## 6H-BaRuO3 (P63/mmc), P substituting for O (site 2 of 2), 1 in 18
SevenNet-0 (machine-learned potential) results
substitution energy: 3.85 eV

## thortveitite-type In2Si2O7, Pd-for-In substitution (Pd_In), substituted fraction x = 1/6
PBEsol results
substitution energy: 4.56 eV

## GaNi5Se8 (No. 119), N-for-Se substitution (N_Se) (next to 1 Ga and 3 Ni), substituted fraction x = 1/16
SCAN+rVV10 results
remark: doubtful: it includes the strain energy of another functional's geometry
substitution energy: 1.79 eV

## Zn4CuCa2Si3 (No. 21), Sb-for-Si substitution (Sb_Si) (4-fold site), substituted fraction x = 1/9
vdW-DF-cx results
remark: doubtful: it includes the strain energy of another functional's geometry
substitution energy: -0.08 eV

## Pb6S2Se3Te (Pm), Ag substituting for Pb (site 5 of 6), 1 in 12
BLYP results
remark: doubtful: it includes the strain energy of another functional's geometry
substitution energy: 1.74 eV

## Sn6GeSi9 (No. 8), Pb-for-Si substitution (Pb_Si) (site 8 of 9), substituted fraction x = 1/27
LDA results
remark: doubtful: it includes the strain energy of another functional's geometry
substitution energy: 0.37 eV

## ZnLa2N2 (No. 139), Ga-for-Zn substitution (Ga_Zn), substituted fraction x = 1/5
BEEF-vdW results
substitution energy: -0.45 eV

## GaScMg (No. 157), Cd-for-Ga substitution (Cd_Ga) (next to 6 Mg and 3 Sc), substituted fraction x = 1/9
HSE06 results
substitution energy: 0.75 eV

## wolframite TaInO4 (No. 13), Nb-for-In substitution (Nb_In), substituted fraction x = 1/4
PET-OMat-S (machine-learned potential) results
substitution energy: -0.60 eV

## Yb5Ag3 (Fmmm), Hf substituting for Yb (9-fold site), 1 in 20
PET-OMat-S (machine-learned potential) results
remark: doubtful: it relaxed to a cell whose proportions differ from the given one's by over 8%
substitution energy: 0.88 eV

## AgIrMo5Ti (No. 25), Au-for-Ag substitution (Au_Ag), substituted fraction x = 1/4
MACE-MPA-0 (machine-learned potential) results
substitution energy: -0.95 eV

## Mg3Pb5S7Se (Cm), Te substituting for S (site 7 of 7), 1 in 21
HSE06 results
remark: doubtful: it includes the strain energy of another functional's geometry
substitution energy: 0.82 eV

## orthorhombic perovskite ScYO3, Co-for-Sc substitution (Co_Sc), substituted fraction x = 1/8
PBEsol results
substitution energy: 6.78 eV

## CrW3B4 (No. 1), Ga-for-B substitution (Ga_B) (site 4 of 4), substituted fraction x = 1/16
OFR2 results
remark: doubtful: it includes the strain energy of another functional's geometry
substitution energy: 2.42 eV

## Sn4CoSc (No. 69), Rh-for-Co substitution (Rh_Co), substituted fraction x = 1/4
WC results
remark: doubtful: it includes the strain energy of another functional's geometry
substitution energy: -1.15 eV

## Co2CaSiGe (No. 107), Sn-for-Si substitution (Sn_Si), substituted fraction x = 1/5
SCAN+rVV10 results
remark: doubtful: it includes the strain energy of another functional's geometry
substitution energy: 1.29 eV

## wolframite-type MgWO4 (P2/c), Sc substituting for Mg, 1 in 4
vdW-DF-cx results
remark: doubtful: it includes the strain energy of another functional's geometry
substitution energy: -1.24 eV

## NbZr2Si2 (No. 127), Mn-for-Nb substitution (Mn_Nb), substituted fraction x = 1/6
HSE06 results
remark: doubtful: it includes the strain energy of another functional's geometry
substitution energy: 0.92 eV

## Ta2Se (No. 129), Au-for-Ta substitution (Au_Ta) (14-fold site), substituted fraction x = 1/16
rVV10 results
substitution energy: 1.18 eV

## Al2ScYN4 (No. 10), Sn-for-Sc substitution (Sn_Sc), substituted fraction x = 1/4
MACE-MPA-0 (machine-learned potential) results
substitution energy: 5.14 eV

## ZrPtSe4 (C2/m), I substituting for Se (next to 3 Pt), 1 in 24
r²SCAN results
remark: doubtful: it includes the strain energy of another functional's geometry
substitution energy: 0.92 eV

## gamma-Nb5Si3, vanadium-for-Si substitution, substituted fraction x = 1/12
r²SCAN results
substitution energy: 2.36 eV

## Hf3ZrS7Te (P3m1), As substituting for S (site 4 of 7), 1 in 28
MS-B86bl results
remark: doubtful: it includes the strain energy of another functional's geometry
substitution energy: 2.72 eV

## SnAg2MgTe4 (No. 82), Si-for-Sn substitution (Si_Sn), substituted fraction x = 1/5
r2SCAN+SOC results
remark: doubtful: it includes the strain energy of another functional's geometry
substitution energy: 0.41 eV

## 1T-TiSe2, Y-for-Ti substitution (Y_Ti), substituted fraction x = 1/9
r2SCAN+rVV10 results
substitution energy: -0.53 eV

## 1T-TaS2, Sn-for-Ta substitution (Sn_Ta), substituted fraction x = 1/18
optB88-vdW results
remark: doubtful: it includes the strain energy of another functional's geometry
substitution energy: 3.13 eV

## Al4MgLi3 (No. 115), Zn-for-Li substitution (Zn_Li) (14-fold site), substituted fraction x = 1/12
PET-OMat-S (machine-learned potential) results
substitution energy: 0.04 eV

## 1T-HfSe2, I-for-Se substitution (I_Se), substituted fraction x = 1/18
LDA results
remark: doubtful: it includes the strain energy of another functional's geometry
substitution energy: 0.00 eV

## Ca2Zn3Ga4Si (C222), Hg substituting for Ga (site 2 of 3), 1 in 12
r²SCAN results
remark: doubtful
substitution energy: 0.42 eV

## HgCd4Se2Te3 (No. 8), Bi-for-Te substitution (Bi_Te) (site 2 of 3), substituted fraction x = 1/9
MACE-MPA-0+D3(BJ) (machine-learned potential) results
substitution energy: 1.02 eV

## padmaite (BiPdSe), Pt-for-Pd substitution (Pt_Pd), substituted fraction x = 1/8
BEEF-vdW results
remark: doubtful: it includes the strain energy of another functional's geometry
substitution energy: 0.03 eV

## InGa4BP6 (P3m1), Sn substituting for P (site 5 of 6), 1 in 24
PBEsol results
remark: doubtful
substitution energy: 2.18 eV